Calculated properties

With GGA-PBEsol, we obtain for Mo3NbTi2 in Amm2 (remark: without LO-TO splitting) a highest Γ-point phonon frequency of 275 cm⁻¹. With BEEF-vdW, we obtain for C4Hf3Zr in I4/mmm an enthalpy of formation of -1.0 eV per atom. With GLLB-SC, we obtain for CdSeTe3Zn3 in Amm2 (under biaxial strain of +1% in the (010) plane, other dimensions fixed) a computed minimum direct band gap of 1.427 eV. Calculations on S2TeZn3 in P6_3mc with HSE yield a computed minimum direct band gap of 1.246 eV. With HSE, we obtain for AgGaHf in P-6m2 a volume of 18 A^3/atom. Calculations on PtZn2Cu in Cmmm with r²SCAN yield an enthalpy of formation of -0.4 eV per atom. Calculations on ScCu2GaO4 in P-3m1 (+2.25% biaxial strain in the (0001) plane, other dimensions held) with r²SCAN yield an E(ε) − E(0) of 10.70 meV atom⁻¹ and an average of the two in-plane principal stresses (tension taken as positive) of 6.389 GPa. Calculations on Mo2ScSi2 in P4/mbm (fixed ScNb2Si2 cell) with DFT-LDA yield a computed bandgap energy of 0.0 eV. With HSE, we obtain for CdZnTe2 in I-42d a computed bandgap energy of 1.8 eV. With GGA-PBEsol, we obtain for Na3Po2Se2Ta in Fmm2 (remark: without LO-TO splitting) a highest Γ-point phonon frequency of 276 cm⁻¹. Calculations on zinc monosulfide (ZnS) in R3m ((0001) biaxial strain, ε = +1.5%) with GGA-PBEsol yield an E(ε) − E(0) of 4.178 meV atom⁻¹ and an average of the two in-plane principal stresses (tension taken as positive) of 2.280 GPa. With r²SCAN, we obtain for magnesium telluride (MgTe) in R3m ((0001) biaxial strain, ε = +1%) a relative change in the (0001) interplanar spacing of -0.801 %. With CHGNet 0.3.0 (machine-learned potential), we obtain for CaCu5-type Pt5Sr ((10-10) biaxial strain, ε = +2.4%) (remark: without LO-TO splitting) a highest Γ-point phonon frequency of 173 cm⁻¹. With EAM (force field), we obtain for CuW7 in C2/m a volume of 16 A^3/atom. Calculations on stannite Cu2ZnGeSe4 in I-42m (-1.2% uniaxial strain along [100]) with DFT-LDA yield a min. optical phonon freq. at Γ (imag. as negative) of 60.75 cm⁻¹. Calculations on MgZn7Si4 in P-43m with r²SCAN yield an enthalpy of formation of 0.1 eV per atom.